formula & space group & case & theory & maximum first-shell bond length around scandium [Å] & mean ε$_{trans}$ [%] \\
\hline
ordered Sc$_{0.75}$Al$_{0.25}$N & Cmmm & -1% uniaxial strain along [001] & DFT (LDA) & 2.223 & 0.216 \\